Simulation summary

Al16As15PS48 [Cm] was studied in HSE06 hybrid DFT, where its calculated band gap equals 1.84 eV.

monoclinic Zn5Al2S8 [C2] was studied in HSE06 hybrid DFT, where its calculated band gap equals 3.61 eV.